First-principles data

| compound | space group | system | method | computed smallest direct gap [eV] | experiment |
|---|---|---|---|---|---|
| ScYN2 | P4/mmm | - | LAK | 0.593 | - |
| CaTiO3 | P4mm | - | HSEsol | 4.453 | CaTiO3 (orthorhombic perovskite, Pnma): smallest direct gap 3.5 eV (Gamma-Gamma, approximate) |
| BaTe3 | P-421m | - | GGA-PBEsol | 0.735 | - |
| LaCuOS | P4/nmm | +3% uniaxial strain along [110], other dimensions held | HSEsol | 2.807 | unstrained LaCuOS (ZrCuSiAs type, P4/nmm): band gap 3.1 eV (direct) |